{"formula": "Al3GaO4", "sg": "C2", "case": "-2% biaxial strain in the (001) plane", "xc": "HSE12", "optical absorption threshold at 10 per micron [eV]": 3.796, "589 nm reflectivity [%]": 11.29, "real part of the complex refractive index at 589 nm": 2.012, "k at 589 nm": 0.000, "real part of the complex refractive index at 193 nm": 2.147, "k at 193 nm": 0.687}
{"formula": "Sr₂SH₂", "sg": "P3̄m1", "case": "shear strain of +2.25% between the [11̄00] and [0001] directions", "xc": "WC", "optical absorption threshold at 10 per micron [eV]": 3.124, "589 nm reflectivity [%]": 15.38, "real part of the complex refractive index at 589 nm": 2.291, "k at 589 nm": 0.000, "real part of the complex refractive index at 193 nm": 2.013, "k at 193 nm": 1.505}
{"formula": "AlBiSe", "sg": "Pnma", "case": "at the lattice parameters of AlBiTe", "xc": "mBEEF", "optical absorption threshold at 10 per micron [eV]": 1.875, "589 nm reflectivity [%]": 32.27, "real part of the complex refractive index at 589 nm": 3.497, "real part of the complex refractive index at 193 nm": 1.405, "k at 193 nm": 1.786}
{"formula": "Mg2PbZnTe4", "sg": "Pm", "case": "+1.5% uniaxial strain along [100], other dimensions held", "xc": "TPSSh", "optical absorption threshold at 10 per micron [eV]": 2.471, "589 nm reflectivity [%]": 28.07, "real part of the complex refractive index at 589 nm": 3.253, "k at 589 nm": 0.040, "real part of the complex refractive index at 193 nm": 1.658, "k at 193 nm": 2.130}
{"formula": "CaSn₂S₃", "sg": "P3̄m1", "case": "pressure: 1.5 GPa", "xc": "HSE06", "optical absorption threshold at 10 per micron [eV]": 2.334, "589 nm reflectivity [%]": 34.09, "real part of the complex refractive index at 589 nm": 3.789, "k at 589 nm": 0.241, "real part of the complex refractive index at 193 nm": 1.264, "k at 193 nm": 2.331}
{"formula": "Ba₃ZnSe₄", "sg": "R3̄c", "case": "+0.8% [0001] uniaxial strain", "xc": "B1WC", "optical absorption threshold at 10 per micron [eV]": 3.521, "589 nm reflectivity [%]": 16.46, "real part of the complex refractive index at 589 nm": 2.365, "k at 589 nm": 0.000, "real part of the complex refractive index at 193 nm": 2.368, "k at 193 nm": 1.855}
{"formula": "La₂PbI₂", "sg": "R3̄m", "case": "+0.5% (001) biaxial strain", "xc": "LDA", "optical absorption threshold at 10 per micron [eV]": 0.586, "589 nm reflectivity [%]": 27.02, "real part of the complex refractive index at 589 nm": 2.332, "k at 589 nm": 1.296, "real part of the complex refractive index at 193 nm": 1.039, "k at 193 nm": 1.759}
{"formula": "HfSi3C4", "sg": "Amm2", "case": "Amm2 order", "xc": "AK13", "optical absorption threshold at 10 per micron [eV]": 3.253, "589 nm reflectivity [%]": 25.88, "real part of the complex refractive index at 589 nm": 3.071, "k at 589 nm": 0.000, "real part of the complex refractive index at 193 nm": 2.820, "k at 193 nm": 1.905}
{"formula": "SiSe₂", "sg": "P3̄m1", "xc": "HSE06+D3(BJ)", "optical absorption threshold at 10 per micron [eV]": 2.576, "589 nm reflectivity [%]": 28.34, "real part of the complex refractive index at 589 nm": 3.272, "k at 589 nm": 0.115, "real part of the complex refractive index at 193 nm": 2.895, "k at 193 nm": 2.775}
{"formula": "Sr₃In₂O₆", "sg": "I4/mmm", "xc": "PBEsol", "optical absorption threshold at 10 per micron [eV]": 3.624, "589 nm reflectivity [%]": 14.84, "real part of the complex refractive index at 589 nm": 2.204, "k at 589 nm": 0.296, "real part of the complex refractive index at 193 nm": 2.365, "k at 193 nm": 1.016}
{"formula": "Sn3PbO8", "sg": "Pm", "case": "-1% biaxial strain in the (001) plane", "xc": "CAM-B3LYP", "optical absorption threshold at 10 per micron [eV]": 5.767, "589 nm reflectivity [%]": 9.608, "real part of the complex refractive index at 589 nm": 1.898, "k at 589 nm": 0.000, "real part of the complex refractive index at 193 nm": 2.255, "k at 193 nm": 0.345}
{"formula": "SbN₉", "sg": "R3̄", "xc": "rev-vdW-DF2", "optical absorption threshold at 10 per micron [eV]": 3.343, "589 nm reflectivity [%]": 18.90, "real part of the complex refractive index at 589 nm": 2.538, "k at 589 nm": 0.000, "real part of the complex refractive index at 193 nm": 0.950, "k at 193 nm": 1.964}